| Crystal | System | Method | Remark | Shortest O–Hf bond length [Å] | Longest O–Hf bond length [Å] | H···acceptor distance of the hydrogen bond accepted from N [Å] |
|---|---|---|---|---|---|---|
| HfO$_{2}$($\bar{1}$11) (monoclinic, hydroxylated, 2.3 terminal OH nm⁻² + 2.3 bridging OH nm⁻²) | surface O atom (bonded to 2 Hf; accepting an H bond from N; 0.7 Å below the adsorbate-free surface's top heavy atom) beside reacted Ta(NtBu)(NEt2)3 (turned into C16H40N4Ta (with H from the slab, on O)), coverage 0.57 per nm² | r2SCAN+rVV10 | other products may be lower | 1.97 | 2.02 | 1.68 |